compound, space group, system, theory, remark, result
CF2O/Rh(211) adsorption system, -, -, rev-vdW-DF2, "this method missed its lab check; some starts fell apart, so it may be short-lived", "adsorption energy (negative if bound) -0.87 eV; formation energy (against H2O(g), CH4(g), HF(g) and H2(g)) 1.89 eV"
reaction Ni(CH3N(CH3)CH2C(CH3)O)(dmap)* → Ni(dmap)* + CH3N(CH3)CH2C(CH3)O* on Ni-terminated δ-Ni2Si(100) (axes b < a < c), -, dmap: 1-dimethylamino-2-propoxide, RPBE//rev-vdW-DF2, "the surface itself rearranges; the barrier may be too low, as DFT didn't follow the whole path; the barrier may be far too high, as the path may not begin at the reactant's lowest pose", activation barrier from the adsorbed reactant 0.20 eV
gaseous Mn(MeCp)(CO)3, -, name: tricarbonyl(methylcyclopentadienyl)manganese, ωB97M-V//ωB97X-D3(BJ), not checked against measurements; the double hybrid and the other functionals disagree; a structure keeps a stray imaginary mode; the ion is at best metastable, anion vertical detachment energy 0.97 eV
F⁺ fragment ion production via e⁻ + HfF2(NH2) → HfF(NH2) + F⁺ + 2e⁻ in the gas phase, -, -, ωB97M-V//ωB97X-D3(BJ), not checked against measurements; the spin-orbit correction may lower a closed shell slightly too much, thermochemical threshold energy at 0 K 24.07 eV
gaseous SiF3(O2CH), -, name: trifluoro(formato)silane, CCSD(T)//ωB97X-D3(BJ), not checked against measurements, vertical ionization energy 12.12 eV; adiabatic ionization energy 11.42 eV; adiabatic electron affinity 0.40 eV; anion vertical detachment energy 2.55 eV
amorphous SiO2 with 4.1×10¹⁴ OH/cm², -, "reaction [C7H17NO2Si]H* + MoO2Cl2 → [C7H17NO2Si]MoO2Cl* + HCl at a full inhibitor layer of (3-aminopropyl)triethoxysilane (bound by APTES + H* → SiC7H18NO2* + C2H6O; 1.4 per nm²), less one molecule per cell,, 1.45 nm² supercell, gas pressure 10 Pa", transition-state theory on HSE06-D3(BJ)//r²SCAN+rVV10, not checked against measurements; one patch of a glass that a learned potential made; the slab has a lower form; with estimated vibrations, Arrhenius activation energy of the reaction from the adsorbed state (400 °C) 1.33 eV; log10 of the rate constant of the reaction from the adsorbed state in s⁻¹ (400 °C) 4.0; log10 of the reverse rate constant in s⁻¹ (400 °C) 11.5; Arrhenius activation energy of desorption of the gaseous product (400 °C) 0.26 eV; log10 of the rate constant of desorption of the gaseous product in s⁻¹ (400 °C) 13.0; log10 of the reaction probability per collision (400 °C) -5.2
gas-phase electron-impact dissociative ionization e + CFClBr2 → CFBr2⁺ + Cl + 2e, -, -, r²SCAN-D4//ωB97X-D3(BJ), -, thermochemical threshold energy at 0 K 11.05 eV
LiAl3, No. 221, antisite Li on the Al sublattice, r²SCAN + defect scattering theory, not checked against measurements, residual resistivity in the dilute limit 3.09 μΩ cm per at.%